DFT results

[PBE] Ag3Cu3Sn2 in Amm2, -1% biaxial strain in the (010) plane: longest center-to-vertex distance in the Cu coordination polyhedron = 3.339 angstrom, out-of-plane strain normal to (010) = 1.525 %
[r2SCAN] PdCu5Sn2 in Pm, -1% uniaxial strain along [100]: longest center-to-vertex distance in the Cu coordination polyhedron = 2.898 angstrom, average lateral strain = 0.341 %